At the SCAN level, a neutral Al-site vacancy (9-fold site) in tetragonal BaPtAl$_{6}$ (P4/mmm) (supercell of 32 atoms) shows an electronic DOS in a window of about ±0.4 eV centered on the Fermi energy of 0.342 states/eV per atom.
At the TM level, a neutral Cu-site vacancy (next to 5 Al, 6 Cu and 1 Ga) in triclinic Cu$_{7}$GaAl$_{4}$ (P$\bar{1}$) (supercell of 24 atoms) shows an electronic DOS in a window of about ±0.4 eV centered on the Fermi energy of 0.239 states/eV per atom.
At the LDA level, a neutral Ga-site vacancy in orthorhombic Mg$_{3}$Ga (Pmmn) (supercell of 32 atoms) shows an electronic DOS in a window of about ±0.4 eV centered on the Fermi energy of 0.387 states/eV per atom.
At the WC level, ScAgZn2 (Fm-3m) shows an electronic DOS in a window of about ±0.4 eV centered on the Fermi energy of 0.385 states/eV per atom.